Simulation summary

compound & space group & system & functional & result \\
\hline
WMoSi4 & No. 12 & (100) slab, 11.7 Å thin film & DFT-PBEsol & E_vac − EF 4.52 eV \\
PtNiGe & No. 59 & - & DFT-r2SCAN & formation energy per atom -0.25 eV per atom \\